Simulation summary

We ran DD-RSH-CAM on a chromium-on-hafnium substitution in ordered Hf0.5Zr0.5O2 [P21, monoclinic] (ordered phase of the alloy) (remark: less sure for a partly filled d or f shell; this method missed its lab check) and found that its (−/2−) defect level above the top of the valence band is 4.74 eV and its (−/2−) defect level below the bottom of the conduction band is 2.00 eV.
When the carbon–vacancy pair in Si (charge +1, spin 1/2, about C3v symmetry, nucleus: Si with 4 Si at 2.35 to 2.41 Å, 3.75 Å from the atom with the most spin, mean of 6 alike) is calculated with r2SCAN on HSE06 geometries (remark: sensitive to the k-mesh), the integrated spin magnetization in the atom's Voronoi volume is 0.011 electrons.
When the 8-formula-unit SrTiO3 perovskite supercell with 5 Zr substituted for Ti (space group P1, single quasi-random configuration, relaxed stress-free cell) is calculated with r2SCAN+rVV10 (remark: not checked against measurements), the mean strontium–ligand distance is 2.710 Å, the shortest nearest-neighbour bond length at Sr sites is 2.471 Å, the Sr effective coordination number is 9.1, the maximum displacement of strontium atoms from their ideal sites is 0.19 Å, the mean titanium–ligand distance is 1.952 Å and the shortest nearest-neighbour bond length at Ti sites is 1.858 Å.
We ran scalar-relativistic r2SCAN on a free pair of neutral sulfur and barium atoms (spin-polarized (unrestricted), lowest state found) and found that its ⟨S²⟩ value at R = 1.2 Å is 2.01, its ⟨S²⟩ value at R = 1.3 Å is 2.00, its ⟨S²⟩ value at R = 1.4 Å is 0.00, its ⟨S²⟩ value at R = 1.5 Å is 0.00, its ⟨S²⟩ value at R = 1.6 Å is 0.15 and its ⟨S²⟩ value at R = 1.8 Å is 0.00.
When LaRuGe3 [I4mm] (r2SCAN structure) is calculated with LAK + Boltzmann transport with a constant mean free path (remark: the same calculation in r2SCAN missed its lab check), the initial slope dρ_H/dB of the ordinary Hall resistivity for B ∥ a at 295 K (negative if electron-like) is -0.025 ×10⁻¹⁰ m³/C, the ordinary Hall coefficient R0 in the low-field limit (T = 295 K, H ∥ c, negative for electrons) is 1.62 ×10⁻¹⁰ m³/C and the directionally averaged low-field Hall coefficient R0 at T = 295 K is 0.522 ×10⁻¹⁰ m³/C.
We ran a collision-limit estimate on r2SCAN-D4//PBE0-D3(BJ) on the gas-phase reaction Mo(iPrCp)2H2 → Mo(iPrCp)2H + H (remark: not checked against measurements) and found that its upper limit of log10 k∞ (k∞ in s⁻¹) at 200 °C is -13.5, its upper limit of log10 k∞ (k∞ in s⁻¹) at 300 °C is -8.2 and its upper limit of log10 k∞ (k∞ in s⁻¹) at 400 °C is -4.4.
We ran PBEsol on coherently strained Au on Ta(100) (remark: the same calculation in r2SCAN+rVV10 missed its lab check on wetting) and found that its ΔEf (ML 1) per atom vs. unstrained bulk metal, negative for wetting is -1.11 eV, its film growth energy per atom for monolayer 2, referenced to the relaxed bulk metal is -0.23 eV, its film growth energy per atom for monolayer 3, referenced to the relaxed bulk metal is 0.08 eV, its Δγ = (EML/sub − E_sub − N E_bulk)/A is -1.65 J/m², its Eb per atom at 1 ML vs. free atoms (positive = bound) is 4.84 eV and its E_buried − E_overlayer per film atom, for the first monolayer under the top substrate layer is 1.82 eV.
We ran r2SCAN on rescaled PBEsol geometries on a free-standing (100) nanofilm (thickness 0.78 nm) of Pt [Fm-3m, cubic] (4 monolayers) (remark: this method missed its lab check on elements' work functions) and found that its work function is 5.72 eV.
We ran r2SCAN+rVV10//rev-vdW-DF2 on fluorine loss from adsorbed SiF3 (SiF3* → SiF2* + F*) on the Si/Ti-terminated C54-TiSi2(131) slab with bulk axes a < b < c (remark: the same calculation in rev-vdW-DF2 missed its lab check) and found that its activation energy (Ea) relative to the adsorbed reactant state is 0.19 eV.
When the gas-phase dissociation SiMe3(dmp) → SiMe3 + dmp (dmp: 3-dimethylaminopropyl) is calculated with B2GP-PLYP-D3(BJ)//ωB97X-D3(BJ) (remark: not checked against measurements), the BDE(0 K) is 3.75 eV.
We ran PBEsol + Boltzmann transport with a constant mean free path on Ca2InN [Cmcm] (r2SCAN structure, axes a < c < b) (remark: the same calculation in r2SCAN missed its lab check; so anisotropic that a polycrystal's value can lie far from the mean; numerically unsure, as it hardly conducts in one direction) and found that its initial slope dρ_H/dB of the ordinary Hall resistivity for B ∥ a at 295 K (negative if electron-like) is 7.00 ×10⁻¹⁰ m³/C, its ordinary RH at 295 K (H ∥ b, low-field limit, negative if electron-like) is 6.19 ×10⁻¹⁰ m³/C, its ordinary Hall coefficient R0 in the low-field limit (T = 295 K, H ∥ c, negative for electrons) is 12.5 ×10⁻¹⁰ m³/C and its directionally averaged low-field Hall coefficient R0 at T = 295 K is 8.57 ×10⁻¹⁰ m³/C.
We ran ωB97M-V//r2SCAN+rVV10 on SiH2(NEt2)2 adsorbed on β-Si3N4(0001) with 6.0 NH2 and 6.0 NH per nm² (molecular adsorption, coverage 0.67 nm⁻²) (remark: not checked against measurements) and found that its adsorption energy (negative if bound) is -0.80 eV.
We ran PBEsol ΔSCF on r2SCAN+rVV10 geometries on an O atom (bonded to H and C, and to Ir of the surface; donating an H bond to O) of intact adsorbed MeOH on Ir(111)-(2×2) with 0.25 ML of O in fcc sites (at a coverage of 0.98/nm²) and found that its O 1s core-electron binding energy (CEBE) from EF on a scale anchored to one measured line is 533.06 eV.
We ran LAK ΔSCF on r2SCAN geometries on a Zn atom (neighbours O at 1.87, 1.98, 2.02 and 2.03 Å; nearest metal Zn at 3.08 Å) in amorphous phase of In-Ga-Zn-O with 2:2:1 cation stoichiometry (defect-free, melt-quenched sample 1) (remark: not checked against measurements; a learned potential made the glass) and found that its Zn 2p core-level binding energy shift relative to the Zn average in the defect-free film is 0.00 eV.
We ran r2SCAN+rVV10 on H2O adsorbed on chlorinated α-Al2O3(0001), with 5.1 terminal Cl and 5.1 bridging OH per nm² (molecular adsorption, coverage 0.73 nm⁻²) and found that its shortest bond from adsorbate O to surface Al is 1.99 Å, its O-H(ads)···Cl hydrogen bond length (shortest, H···Cl) is 2.32 Å and its largest Δr(O–H) upon adsorption is 0.018 Å.
We ran r²SCAN on a vacancy of O next to interstitial H in monoclinic HfO2 [P21/c] (charge -1, at a 4-fold site of O, C1 symmetry, local vibrational mode: the highest of 3) and found that its KE(defect H)/KE(mode) is 0.99.
When a vacant zirconium site in zircon-type ZrSiO4 (charge +1, spin 1/2, about C1 symmetry, nucleus: Si with 4 O at 1.60 to 1.70 Å, 1.7 Å from the atom with the most spin) is calculated with DD-PBE0 on HSE06 geometries (remark: the state is in doubt), the integrated spin magnetization in the atom's Voronoi volume is -0.004 electrons.
We ran r²SCAN on an O atom (bonded to 2 Ga and 1 Zn; 3.66 Å from the defect) at interstitial H (charge -1; as H on metal; nearest metals Ga at 1.6 Å, Zn at 2.4 Å, Ga at 3.0 Å, Ga at 3.2 Å and Zn at 3.3 Å) in amorphous Ga-Zn-O with Ga:Zn = 1:1 (remark: such values missed their lab check; a learned potential made the glass; usually not the lowest form at this charge) and found that its C_Q (e²qQ/h) of ¹⁷O is 5.92 MHz and its η (EFG) is 0.04.
We ran a collision-limit estimate on r2SCAN-D4//PBE0-D3(BJ) on the gas-phase reaction SbCl2(hmds) → SbCl2 + hmds (hmds: bis(trimethylsilyl)amido) (remark: not checked against measurements) and found that its upper limit of log10 k∞ (k∞ in s⁻¹) at 200 °C is -10.0, its upper limit of log10 k∞ (k∞ in s⁻¹) at 300 °C is -4.6 and its upper limit of log10 k∞ (k∞ in s⁻¹) at 400 °C is -0.8.
We ran ωB97M-V//ωB97X-D3(BJ) on gaseous GeF4 (name: germanium tetrafluoride) (remark: unsure, as CCSD(T) disagrees) and found that its vertical IP is 15.74 eV.
When interstitial O near the a-Al2O3/a-InGaZnO4 interface (5.3 Å into the amorphous InGaZnO4 from interface 2, bonded to 1 Ga + 1 O + 1 Zn at charge +2, bonded to 1 Ga + 2 In at charge -2) is calculated with HSE06 (remark: one site in one model; this method missed its lab check), the effective electron correlation energy, U_eff, of the defect in charge state 0 is 0.80 eV.
We ran HSE06 on Er-substituted wurtzite GaN (33.3% cation-site substitution) (fully relaxed, single Ga32Er16N48 SQS, single domain) (remark: the same calculation in r2SCAN+rVV10 missed its lab check) and found that its piezoelectric modulus d33 is 14.3 pm/V, its piezoelectric modulus d31 is -6.0 pm/V, its piezoelectric modulus d15 is -4.4 pm/V and its piezoelectric strain coefficient d33,f of a laterally clamped film, along c is 7.94 pm/V.
When the etch step (*Ge)GeCl3 + H(g) → *Ge• + GeHCl3(g) (H• breaking the last Ge-Ge back bond; once the site has reacted with 2 Cl2) on Ge(100)-(2×1), with one Cl on each dimer atom (1.28 nm² cell) is calculated with HSE06-D3(BJ)//r2SCAN+rVV10 (remark: not checked against measurements; includes the strain of a crowded layer), the reactant adsorption energy before reaction (negative means binding) is -0.02 eV, the ΔEr from isolated reactants to desorbed products is -2.65 eV, the ΔE from separated reactants to adsorbed products, prior to desorption is -3.05 eV and the energy to desorb the gaseous product is 0.41 eV.
We ran RPBE//rev-vdW-DF2 on the reaction Mo(N(CH3)2)(NH)* → Mo(HN(CH3)2)N* on Mo/N-terminated β-Mo2N(001) and found that its activation energy (Ea) relative to the adsorbed reactant state is 1.68 eV.